At the MS-PBEl level, Mg2SeS (No. 123) (superlattice period 1 + 1) shows a V/N of 19.4 Å3/atom.
At the HSE06 hybrid DFT level, W2ZnO4 (No. 227) ((111)-plane biaxial strain: -2.25%, cell clamped out of plane) shows a theoretical VBM–CBM gap of 0.00 eV.
According to HSE06 hybrid DFT, MgTaCu2 (P4/mmm) (on the lattice of MgTaRu2) has a density of electronic states g(E) within roughly 0.2 eV on either side of the Fermi level of 0.328 states/eV per atom and a Fermi-surface average of v_F of 6.553 10⁵ m/s.
According to GW (G0W0@r²SCAN), Ba3Ga2O6 (No. 139) has a theoretical VBM–CBM gap of 2.35 eV.